First-principles data

ordered Mg0.5Cd0.5Te0.25Se0.75 (C2, No. 5), Mg vacancy | r2SCAN+rVV10 with HSE06 band edges (remark: further charges may be stable) | (-1/-2) double acceptor level above the valence band: 1.44 eV | (-1/-2) double acceptor level below the conduction band: 0.95 eV
4H-aluminum nitride, substitutional Si on the N site, site 2a at 0 0 0.31 | HSE06 (remark: further charges may be stable) | (+3/+2) triple donor level above the valence band: 1.36 eV | (+3/+2) triple donor level below the conduction band: 3.95 eV | (+2/+1) double donor level above the valence band: 1.88 eV | (+2/+1) double donor level below the conduction band: 3.42 eV | (+1/0) donor level above the valence band: 2.03 eV | donor ionization energy (+1/0): 3.27 eV
BrHK2O (P21/m, No. 11), substitutional Cl on the O site | HSE06 | (+1/0) donor level above the valence band: 3.64 eV | donor ionization energy (+1/0): 1.53 eV | acceptor ionization energy (0/-1): 3.65 eV | (0/-1) acceptor level below the conduction band: 1.52 eV
ordered Hf0.75Zr0.25S2 (R-3m, No. 166), substitutional Cl on the S site, site 6c at 0 0 0.25 | HSE06 | (+1/0) donor level above the valence band: 1.68 eV | donor ionization energy (+1/0): 0.02 eV
LiN3Si2 (Cmc21, No. 36), Si-on-Li antisite defect | r2SCAN with HSE06 band edges | acceptor ionization energy (0/-1): 4.49 eV | (0/-1) acceptor level below the conduction band: 2.02 eV | (-1/-2) double acceptor level above the valence band: 4.55 eV | (-1/-2) double acceptor level below the conduction band: 1.96 eV | (-2/-3) triple acceptor level above the valence band: 5.62 eV | (-2/-3) triple acceptor level below the conduction band: 0.89 eV
low quartz (silica), complex formed by substitutional S on the O site and an interstitial Cu atom | PBE0 (remark: S_O–Cu_i(+2) is lower with its parts further apart) | (+2/+1) double donor level above the valence band: 1.70 eV
As2PtSi3 (P1, No. 1), substitutional Sn on the As site, site 1a at 0.44 0.69 0.31 | r2SCAN with HSE06 band edges | acceptor ionization energy (0/-1): 0.01 eV | (0/-1) acceptor level below the conduction band: 0.75 eV
Ba2Ge2Te5 (Pna21, No. 33), substitutional O on the Te site, site 4a at 0.06 0.68 0.95 | r2SCAN+rVV10 with HSE06 band edges | (0/-2) transition level above the valence band: 1.28 eV | (0/-2) transition level below the conduction band: 0.07 eV